First-principles data

ωB97M-V//r2SCAN+rVV10 run on hydroxylated (101) surface of α-cristobalite SiO2, 4.9 OH nm⁻², all single silanols, reaction O-H* + MoOCl4 → O-MoOCl3* + HCl (first ligand exchange), 1.63 nm² cell (remark: r2SCAN+rVV10 missed its lab check on barriers) finished: energy barrier measured from the adsorbed state = 0.75 eV, ΔE_TS with reactants at infinite separation as reference = -0.22 eV, reverse reaction barrier relative to the adsorbed product state = 0.58 eV, effective energy barrier including the desorption step (largest climb from any state to any later state) = 0.80 eV
HSE06 on r2SCAN geometries run on amorphous InGaZnO4 of low density (5.53 g/cm³), In atom (with a share of the trapped electrons; neighbours O at 2.12, 2.20 and 2.20 Å; nearest metal In at 2.88 Å; 5.23 Å from the defect) at interstitial H (charge -1; as a hydroxyl; nearest metals In at 2.5 Å, Ga at 2.5 Å, Ga at 2.6 Å, Zn at 2.6 Å and In at 3.1 Å) (remark: such values missed their lab check, which had only other elements; a learned potential made the glass; metals trap two of the electrons, and in HSE06 such forms are almost never as stable as charge +1; includes a lasting rearrangement of the glass) finished: ¹¹⁵In NMR quadrupolar coupling parameter C_Q = 421 MHz, quadrupolar asymmetry parameter η_Q = 0.66